First-principles data

At the SOGGA level, a Ru substitutional on Nb (Ru(Nb)) in WC-type NbN (1-in-18 replacement) shows an energy of substitution of 3.76 eV.
According to rVV10, P substituting for S (site 4 of 4) in TaW3S8 (space group Imm2) (1 in 16) has an energy of substitution of 1.93 eV.
According to DFT-PBEsol, Zn substituting for Al (6-fold site) in Cu2Al3 (space group P-3m1) (1 in 18) has an energy of substitution of -0.12 eV.
According to DFT-HSE06, Si substituting for Se in 1T-SnSe2 (space group P-3m1) (1 in 18) (remark: doubtful: it includes the strain energy of another functional's geometry) has an energy of substitution of 2.75 eV.
According to SevenNet-l3i5 (machine-learned potential), a Zn substitutional on Cu (Zn(Cu)) in CoCuAl₂ (space group Fm-3m) (1-in-8 replacement) has an energy of substitution of 0.64 eV.
At the SevenNet-l3i5 (machine-learned potential) level, an O substitutional on F (O(F)) in Na₂SnF₆ (space group P-31m) (1-in-36 replacement) shows an energy of substitution of 3.57 eV.
At the DFT-r2SCAN level, a Si substitutional on B (Si(B)) in In₂Ga₂BAs₅ (space group I-4m2) (1-in-5 replacement) (remark: doubtful) shows an energy of substitution of -1.40 eV.
According to DFT-HSE06, a Cl substitutional on Se (Cl(Se)) in MgPb₂S₂Se (space group P3m1) (1-in-4 replacement) (remark: doubtful: it includes the strain energy of another functional's geometry) has an energy of substitution of 0.04 eV.